Simulation summary

Task: estimate the r2SCAN+rVV10 result for an otherwise bare amorphous InGaZnO₄ slab carrying 6.0 adsorbed HF per nm² (1.16 nm² cell) (remark: a rebuilt layer, which a real surface needn't reach; from a provisional projection; one patch of a glass that a learned potential made).
Answer: mean ICOHP of the intact back bonds to Ga, In, Zn before the modification (surface O bonded to 1 H of the added atoms) -5.50 eV and mean ICOHP of the intact back bonds to Ga, In, Zn after the modification (surface O bonded to 1 H of the added atoms) -4.22 eV